DFT results

At the r2SCAN+rVV10 level, a gain peak (mostly the antisymmetric C-H stretch of CH3 bonded to O) in the infrared difference spectrum (after less before, reacting groups only, field normal to the surface, 20 cm-1 line width) of the step O-H* + Hf(MeCp)2Me(OMe) → O-Hf(MeCp)Me(OMe)* + MeCpH on low-cristobalite SiO2(101) (single-silanol coverage: 4.9 nm⁻²) (cell area 1.6 nm²) (remark: not checked against measurements; the product may have lower forms) shows an IR band strength gained per cell, quoted for a single line with the same peak height of 22 km/mol.
At the PBEsol on HSE06 geometries level, Fe on Ga's site next to interstitial F in wurtzite GaN (P63mc) (charge -1, spin 5/2, about Cs symmetry, nucleus: F with 1 Fe at 1.95 Å and 2 Ga at 1.99 Å, part of the defect, 1.95 Å from the atom with the most spin) (remark: in a test radical the isotropic part was over 25% off the all-electron value) shows an a_iso(¹⁹F) of 66.7 MHz and an anisotropic ¹⁹F hyperfine constant b (A∥ = a + 2b) of 27.8 MHz.
At the rev-vdW-DF2//r2SCAN+rVV10 level, the reaction HF(g) → F(surface) + 1/2 H2(g) on F/Ag(111) with 10.4 F atoms nm⁻² adsorbed on the originally clean surface (0.86 nm² surface cell) (remark: r2SCAN+rVV10 missed its lab check; a rebuilt layer, which a real surface needn't reach) shows an average reaction energy from zero to this coverage of 0.44 eV.
According to LAK ΔSCF on r2SCAN geometries, a Ga atom (with a share of the trapped electrons; neighbours O at 1.88, 1.93 and 2.01 Å; nearest metal Zn at 2.54 Å; 1.52 Å from the defect) at an O vacancy (charge 0; the missing O was bonded to 1 In, 2 Ga and 1 Zn; nearest metals Ga at 1.5 Å, Zn at 1.8 Å, In at 2.3 Å, Ga at 2.8 Å and Zn at 3.1 Å) in amorphous In-Ga-Zn oxide (In:Ga:Zn = 1:4:1) (remark: not checked against measurements; a learned potential made the glass) has a Ga 2p core-level shift (CLS) from the mean Ga binding energy in the pristine film of -0.50 eV.
At the HSE06 hybrid DFT level, Mg on Si's site next to Si on N's site in β-Si3N4 (P63/m) (in its lowest form at each charge) (remark: not checked against measurements) shows a relaxation volume of the defect with charge 0 of 6.8 Å³.
According to r2SCAN on HSE06 geometries, a Rh interstitial in 4H-CSi (4H polytype, charge +1, spin 1, about C3v symmetry, nucleus: Si with 4 C at 1.88 to 1.89 Å, 3.78 Å from the atom with the most spin, mean of 3 alike) (remark: the ground state is unsure) has an atomic spin population (Voronoi partitioning) of 0.019 electrons.
At the RPBE//rev-vdW-DF2 level, the reaction 15 NiSi2(s) + Ni(EtCp)2(g) → 16 NiSi(s) + 14 SiC(s) + 9 H2(g) (remark: this method missed its lab check, putting depositions too far uphill) shows an electronic contribution to the reaction energy of -4.65 eV, a Gibbs free energy of reaction at 200 °C and 1 bar partial pressure of each gas of -9.86 eV, a Gibbs free energy of reaction at 300 °C and 1 bar partial pressure of each gas of -10.52 eV and a Gibbs free energy of reaction at 400 °C and 1 bar partial pressure of each gas of -11.21 eV.
At the r2SCAN+rVV10 level, the etch step (*Si)SiH3 + *Si-H → *Si-*Si + SiH4(g) (SiH4 leaving, with a neighbour's H; once the site has reacted with 2 H2) on Si(110), with one H on each top Si atom (1.25 nm² cell) (remark: the saddle covers only part of the step) shows a zero-point energy change from initial to transition state of -0.06 eV.
According to DFT (PBEsol), cubic O3Y2 (No. 206) (bixbyite structure, shear on (011) along [100], other stress components relaxed) (remark: not checked against measurements; earlier instabilities weren't tested) has an engineering shear strain at peak shear stress of 22.8 %.
According to HSE06 on r2SCAN geometries, an O atom (bonded to 1 In and 3 Ga; 3.88 Å from the defect) at an O vacancy (charge 0; the missing O was bonded to 1 In and 2 Ga; nearest metals Ga at 1.6 Å, In at 1.7 Å, Ga at 2.2 Å, Zn at 2.9 Å and In at 3.1 Å) in a-InGaZnO (In:Ga:Zn = 2:3:1) (remark: such values missed their lab check; a learned potential made the glass) has a ¹⁷O quadrupole coupling C_Q (eQV_zz/h) of -1.83 MHz.
At the optB86b-vdW on r2SCAN geometries level, vacancy-mediated migration of Os in tetragonal Al3Nb (No. 139) (Al sublattice, paired with V_Al, rich limits at the elemental references or the onset of spontaneous vacancy formation, other compounds not considered) (remark: the same calculation in r2SCAN missed its lab check; diffusion in real samples may be far faster) shows a Q with thermal equilibrium vacancies (Nb-rich limit) of 2.71 eV and a Q with thermal equilibrium vacancies (Al-rich limit) of 3.27 eV.
At the rev-vdW-DF2 on r2SCAN+rVV10 geometries level, one Ar atom in amorphous Na2Si2O5 (at one cell's bottleneck, in a ring of 2 Na, 5 Si and 7 O atoms, centred 1.3 Å from the nearest atom of the undisturbed glass, closest contact Ar to O 2.60 Å) (remark: not checked against measurements; a learned potential made the glass; bonds of the glass change) shows a gas permeation barrier, taken as the maximum insertion energy along the easiest path through the glass with respect to the free gas of 1.66 eV and a percolation barrier for diffusion through the glass, measured from the deepest site of 1.47 eV.
According to DFT (PBEsol), a SnS-type PbGeSSe monolayer with Ge and Se on top and Pb and S on the bottom (uniform switching path, fixed lattice constants) (remark: not checked against measurements) has a polarisation switching barrier of 17.17 meV per 4-atom cell.
According to HISS, In on Hf's site next to Nb on Hf's site in monoclinic HfO2 (P21/c) (net spin 1 μB at charge +1 and 0 μB at charge 0) has an offset ΔQ of the potential energy curve minima for charge states +1 and 0 of 3.45 amu^½ Å and a largest shift in atomic position between the relaxed +1 and 0 charge states of 0.18 angstrom.
At the r2SCAN meta-GGA level, Ru on the Sn site in cassiterite (O2Sn) (N↑ − N↓ equivalent to 3 μB at q = +1 and 2 μB at q = 0) (remark: such values missed their lab check) shows a Franck–Condon relaxation energy in charge state +1 after a vertical transition from charge state 0 of 0.61 eV, a S (q = +1, from the q = 0 geometry) of 12, an effective phonon frequency ħΩ for charge state +1 in the +1/0 configuration coordinate diagram of 38 meV, a Franck–Condon relaxation energy in charge state 0 after a vertical transition from charge state +1 of 0.62 eV, a S (q = 0, from the q = +1 geometry) of 12 and an effective phonon frequency ħΩ for charge state 0 in the +1/0 configuration coordinate diagram of 39 meV.
According to rev-vdW-DF2 on r2SCAN+rVV10 geometries, the reaction Ti-O + NH3 → Ti-NH2 + H-O of one molecule with one Ti-O bond in amorphous SrTiO3 (at one 1.77 Å bond picked for a low transition state, with the attacked Ti bonded to 5 O, and the leaving O to 1 Ti and 3 Sr at angles of 91°, 100° and 147° to the bond) (remark: barely checked against measurements; a learned potential made the glass; other bonds change too; probably about 0.2 eV too low, to judge by coupled cluster on molecules; the search is unsure in glasses with a metal; the attacked bond doesn't fully break) has an E(TS) − E(free molecule) − E(empty glass) of 0.64 eV.
According to r2SCAN meta-GGA, a F interstitial in c-In2O3 (charge -1, C3 symmetry, local vibrational mode: the highest of 2, mostly of atoms other than the defect's F, 2-fold degenerate) (remark: may lie within the host's longitudinal optical band) has a fraction of the mode's kinetic energy localized on the defect's F atom of 0.03.
At the HSE06 hybrid DFT level, the Ge–vacancy complex (Ge_La–V_La) in hexagonal La2O3 (charge -1, spin 1/2, about C1 symmetry, nucleus: La with 7 O at 2.34 to 2.71 Å, 2.71 Å from the atom with the most spin) (remark: this charge is never the stable one; the isotropic part lacks core polarization) shows an isotropic hyperfine constant a_iso of ¹³⁹La of -16.6 MHz and an anisotropic ¹³⁹La hyperfine coupling constant b (A∥ = a + 2b) of 0.64 MHz.
According to rev-vdW-DF2//r2SCAN+rVV10, the etch step *ZrBr2 + HBr(g) → *ZrBr2-Br + H (on 1 O), where Br is shared with Zr (HBr splitting its H-Br bond; once the site has reacted with 2 HBr) on bare monoclinic ZrO2(001) (1.07 nm² cell) (remark: not checked against measurements; a barrierless path may exist; the molecule first splits at other atoms; the product isn't quite the equation's; the saddle may be that of another motion; the surface is metastable, as it has a lower form) has an energy barrier for the reverse reaction, starting from an intermediate of 0.26 eV.
According to RPBE//rev-vdW-DF2, CH2C(CH2)N adsorbed on Hf/N-terminated HfN(100) (remark: the same calculation in rev-vdW-DF2 missed its lab check) has a formation energy E_f with respect to gaseous CH4, NH3 and H2 of 3.36 eV.
According to HSE06 hybrid DFT, an O vacancy in amorphous In-W oxide (In:W = 14:1) (mean over 3 sites with 1 In around the O site, Fermi level at the conduction band minimum, against ½O2) (remark: a learned potential made the glass; not checked against measurements; single trapped electrons weren't searched, and may be lower in hybrids) has a formation energy in charge state +2 of 1.89 eV.
At the r2SCAN meta-GGA level, Sb on the Ru site in cubic RuSi (No. 221) shows a partial charge on antimony from Bader analysis of 0.12 e, a Sb magnetic moment of 0 μ_B, a relaxation volume of 14.3 Å³, a shortest Sb-Si interatomic distance of 2.69 angstrom and a shortest Sb-Ru interatomic distance of 2.92 angstrom.
According to r2SCAN meta-GGA, Y in hcp Ru at the symmetric tilt grain boundary with boundary plane (10-12) and rotation axis [1-210] (Ru substitutional site, 1.3 Å off the boundary plane, 1 solute/0.69 nm²) (remark: this method missed its lab check) has a segregation energy ΔE_seg from a bulk Ru substitutional site (negative if bound) of -0.57 eV.
At the r2SCAN with HSE06 band edges + a polaron self-interaction correction level, Nb on Ti's site in rhombohedral BaTiO3 (R3m) (remark: this method missed its lab check on levels) shows a ZPL position for hole capture by a center of charge 0 of 3.52 eV, a relaxation energy for hole capture in charge state 0 of 0.49 eV, an average vibrational quantum for hole capture by a center of charge 0 of 74 meV, a Huang–Rhys factor (lower bound) for hole capture in the 0 charge state of 6.6, a crossing-point barrier for nonradiative multiphonon hole capture by the center in charge state 0 of 4.71 eV and an emission FWHM at 300 K for hole capture in charge state 0 of 0.47 eV.
At the PBEsol on rescaled r2SCAN geometries level, interstitial Cl in IrO2 (P42/mnm) (Cl takes a site of O and pushes that atom out, under 1 bar each of HCl and H2, if no compound forms) (remark: not checked against measurements) shows a log₁₀ solubility of Cl (Cl/host atomic ratio) at 100 °C of -98.9, a log₁₀ solubility of Cl (Cl/host atomic ratio) at 400 °C of -56.8 and a log₁₀ solubility of Cl (Cl/host atomic ratio) at 800 °C of -37.2.
According to r2SCAN meta-GGA, a Pt interstitial in cubic diamond (C) (at the lowest point of the migration energy curve) (remark: a rival form or path lies close; this method missed its lab check) has a relaxation volume of the defect with charge 0 of 24.8 Å³.
At the PBE0-D3(BJ)/SMD//B3LYP-D4 level, H3PO4-assisted hydrolysis of the Si–O bond in Si(CH3)(OH)2-OH (a low-k organosilicate cluster model) in aqueous solution (3 additional explicit water molecules, 1 M etchant, associative mechanism) (remark: this method missed its lab check) shows a Gibbs energy of activation at 25 °C taken as the largest increase from the reactants or any preceding minimum of 79.1 kJ mol⁻¹ and a log10 of the pseudo-first-order Eyring rate constant per bond in s⁻¹ at 25 °C and 1 mol/L etchant of -1.1.
According to r2SCAN on r2SCAN+rVV10 geometries, intact adsorbed WF6 on amorphous Si2N2O with 1.7 NH2, 3.4 OH and 3.4 NH per nm² (coverage 0.85 per nm²) (remark: one small patch, and a learned potential made the glass; the surface is metastable, as it has a lower form; a bond of the surface opens) has an adsorbate-induced vacuum level shift relative to the adsorbate-free surface of 1.12 eV.
According to rev-vdW-DF2, CH3OH adsorbed on the Mo(110) surface with 2.3 preadsorbed acetylacetonate ligands per nm² (1.75 nm² cell, acac: acetylacetonate) (remark: the layer has a lower arrangement that the search missed) has a q_ads (Bader) of 0.00 e, a change in work function due to adsorption of -0.28 eV and a highest harmonic wavenumber of the adsorbate of 3056 cm^-1.
According to RPBE on r2SCAN geometries, vacancy-mediated migration of Sb in cubic NTi (No. 225) (Ti sublattice, paired with V_Ti, rich limits at the elemental references or the onset of spontaneous vacancy formation, other compounds not considered) (remark: the same calculation in r2SCAN missed its lab check; diffusion in real samples may be far faster) has a Q with thermal equilibrium vacancies (Ti-rich limit) of 4.81 eV and a Q with thermal equilibrium vacancies (N-rich limit) of 3.04 eV.
According to r2SCAN with HSE06 band edges, a Ti interstitial in zircon (O4SiZr) (best-case growth conditions for incorporation, μ_Ti = -1.25 eV with the elemental standard state as zero) (remark: a lower state may be missing; an unsure finite-size correction; not checked against measurements) has an E_f(q = +4, E_F = E_VBM) of -9.71 eV, an E_f(q = +3, E_F = E_VBM) of -7.56 eV and a defect formation energy at mid-gap of 2.11 eV.
At the transition-state theory on r2SCAN+rVV10 level, the reaction Ta-N + NH3 → Ta-NH2 + H-N of one molecule with one Ta-N bond in amorphous phase of Ta3N5 (one typical site with d(Ta–N) = 2.06 Å, CN(attacked Ta) = 5 N, CN(leaving N) = 4 Ta, ∠Ta–N–Ta = 100°, 112° and 134° to this bond) (remark: not checked against measurements; a learned potential made the glass; other bonds change too; the search is unsure in glasses with a metal; the attacked bond doesn't fully break; no tunnelling or back reaction) shows a decadic logarithm of the rate in s⁻¹, normalised per bond, with the dissolved molecules in equilibrium with 1 bar of gas at 400 °C of -12.2 and a decadic logarithm of the rate in s⁻¹, normalised per bond, with the dissolved molecules in equilibrium with 1 bar of gas at 900 °C of -5.0.